[r2SCAN molecular dynamics] cubic elemental silicon (Si) [Fd-3m, cubic], Si recoil, PKA coordinated by 4 Si, 144-atom supercell, 0 K, recoil direction [-1 0.19 0], 47° from the direction to a bonded neighbor, impact parameter 1.5 Å with the Si atom 4.3 Å ahead: maximum displacement of the primary knock-on atom after a recoil of 6.91 eV = 1.46 angstrom, maximum displacement of the primary knock-on atom after a recoil of 9.95 eV = 2.40 angstrom, maximum displacement of the primary knock-on atom after a recoil of 11.9 eV = 2.80 angstrom, maximum displacement of the primary knock-on atom after a recoil of 14.3 eV = 3.19 angstrom, maximum displacement of the primary knock-on atom after a recoil of 17.2 eV = 3.53 angstrom, maximum displacement of the primary knock-on atom after a recoil of 20.6 eV = 3.77 angstrom
[r2SCAN molecular dynamics] hexagonal aluminium nitride (AlN) [P63mc, hexagonal], Al recoil, wurtzite phase, primary knock-on atom with 4 N nearest neighbors, 192-atom simulation cell, T = 0 K, initial velocity along [0.91 -0.22 -0.69 -1], 48° from the vector to a nearest neighbor, aimed 0.9 Å wide of the N atom 4.3 Å ahead: maximum displacement of the primary knock-on atom after a recoil of 11.9 eV = 1.63 angstrom, maximum displacement of the primary knock-on atom after a recoil of 14.3 eV = 1.94 angstrom, maximum displacement of the primary knock-on atom after a recoil of 17.2 eV = 2.39 angstrom, maximum displacement of the primary knock-on atom after a recoil of 20.6 eV = 2.72 angstrom, maximum displacement of the primary knock-on atom after a recoil of 24.8 eV = 2.99 angstrom, maximum displacement of the primary knock-on atom after a recoil of 29.7 eV = 3.20 angstrom
[r2SCAN molecular dynamics] SiC [P63mc], recoiling Si atom, 4H polytype, on one of the polytype's inequivalent sites, bonded to 4 C, 192-atom cell at 0 K, kicked along [-0.2 -0.8 1 0.35], 54° from pointing at a bonded neighbour, on a line that passes 0.7 Å from the Si atom 4.3 Å ahead: maximum displacement of the primary knock-on atom after a recoil of 11.9 eV = 1.54 angstrom, maximum displacement of the primary knock-on atom after a recoil of 14.3 eV = 1.96 angstrom, maximum displacement of the primary knock-on atom after a recoil of 17.2 eV = 2.24 angstrom, maximum displacement of the primary knock-on atom after a recoil of 20.6 eV = 2.43 angstrom, maximum displacement of the primary knock-on atom after a recoil of 24.8 eV = 2.61 angstrom, maximum displacement of the primary knock-on atom after a recoil of 29.7 eV = 2.78 angstrom
[r2SCAN molecular dynamics] hafnium dioxide (HfO2), O recoil, monoclinic baddeleyite structure, axes a < b < c, β = 99°, bonded to 4 Hf, 192-atom cell at 0 K, kicked along [-1 0.34 0.28], 20° from pointing at a bonded neighbour, on a line that passes 0.7 Å from the Hf atom 2.0 Å ahead (remark: the pseudopotentials are a few % off in the closest collision): maximum displacement of the primary knock-on atom after a recoil of 27.1 eV = 1.80 angstrom, maximum displacement of the primary knock-on atom after a recoil of 29.7 eV = 3.48 angstrom
[r2SCAN molecular dynamics] Si3N4, recoiling Si atom, β-Si3N4 structure, bonded to 4 N, 182-atom cell at 0 K, kicked about 3° off the line of one of its bonds, away from that neighbour, 68° from pointing at a bonded neighbour, 87° from the c axis, on a line that passes 1.4 Å from the N atom 4.8 Å ahead: maximum displacement of the primary knock-on atom after a recoil of 11.9 eV = 2.06 angstrom, maximum displacement of the primary knock-on atom after a recoil of 14.3 eV = 2.30 angstrom, maximum displacement of the primary knock-on atom after a recoil of 17.2 eV = 2.64 angstrom, maximum displacement of the primary knock-on atom after a recoil of 20.6 eV = 3.22 angstrom, maximum displacement of the primary knock-on atom after a recoil of 24.8 eV = 3.80 angstrom, maximum displacement of the primary knock-on atom after a recoil of 29.7 eV = 4.17 angstrom
[r2SCAN molecular dynamics] cubic magnesia (MgO) [Fm-3m, cubic], O recoil, coordination 6 Mg, 184-atom box, 0 K, recoil angle ≈3° to [211] and 33° to a PKA-to-neighbor bond vector, impact parameter b = 1.1 Å for Mg 1.8 Å ahead: maximum displacement of the primary knock-on atom after a recoil of 11.9 eV = 1.36 angstrom, maximum displacement of the primary knock-on atom after a recoil of 17.2 eV = 1.74 angstrom, maximum displacement of the primary knock-on atom after a recoil of 20.6 eV = 1.93 angstrom, maximum displacement of the primary knock-on atom after a recoil of 24.8 eV = 2.15 angstrom, maximum displacement of the primary knock-on atom after a recoil of 29.7 eV = 2.34 angstrom, maximum displacement of the primary knock-on atom after a recoil of 35.7 eV = 2.51 angstrom